DFT results

At the r²SCAN level, the lanthanum aluminum silicide LaAlSi (I41md, no. 109) shows a La 5d orbital occupancy per atom of 2.3, an occupied La 5d band center relative to the Fermi level of -2.17 eV, a La 4f orbital occupancy per atom of 0.1, an occupied La 4f band center relative to the Fermi level of -2.01 eV, an Al 3p orbital occupancy per atom of 2.0 and an occupied Al 3p band center relative to the Fermi level of -3.26 eV.

According to r²SCAN+rVV10, C13H16O3 (P21) has a C 2p orbital occupancy per atom of 2.8, a mean energy of the filled carbon 2p states measured from the valence band edge of -4.32 eV, a H 1s orbital occupancy per atom of 0.7, a mean energy of the filled hydrogen 1s states measured from the valence band edge of -4.97 eV, an O 2p orbital occupancy per atom of 4.6 and a mean energy of the filled oxygen 2p states measured from the valence band edge of -3.74 eV.

According to r²SCAN, the palladium silver germanide Pd6AgGe (P4/mmm, no. 123) has a volume of 15 Å³/atom.

According to r²SCAN, PaTmGe2O8 (I-4m2, no. 119) (remark: 4f levels left out) has a theoretical direct band gap of 3.62 eV, a theoretical E_g (with SOC) of 3.17 eV and a theoretical direct band gap with SOC of 3.21 eV.